Calculated properties

Ba₃SiI₂ (space group #70) was studied in r2SCAN, where its modulus of rigidity equals 12 GPa and its modulus of elasticity equals 30 GPa.
Within r2SCAN, SrHfP₂ (space group #166) is found to have a modulus of rigidity of 57 GPa and a modulus of elasticity of 140 GPa.
Sc₄CoNi₂ (space group #139) was studied in r2SCAN, where its modulus of rigidity equals 48 GPa and its modulus of elasticity equals 122 GPa.
La₂PdGa (space group #11) (NM calculation) was studied in r2SCAN, where its modulus of rigidity equals 17.6 GPa and its modulus of elasticity equals 48.1 GPa.
NaZn₂GaSe₄ (space group #82) was studied in r²SCAN+rVV10, where its modulus of rigidity equals 17 GPa and its modulus of elasticity equals 45 GPa.
Within r2SCAN, Mn₉Fe₄Ga₁₁ (space group #65) is found to have a modulus of rigidity of 49 GPa and a modulus of elasticity of 127 GPa.
Experiment gives HfN (Fm-3m) a Young's modulus of 420 GPa (ceramic, 298 K, 5% porosity). Experiment gives HfN (rock salt, Fm-3m) a shear modulus of 174 GPa. HfN (space group #194) was studied in r2SCAN, where its modulus of rigidity equals 190 GPa and its modulus of elasticity equals 464 GPa.
Cu₂ZnSiTe₄ (space group #82) was studied in r2SCAN, where its modulus of rigidity equals 28 GPa and its modulus of elasticity equals 73 GPa.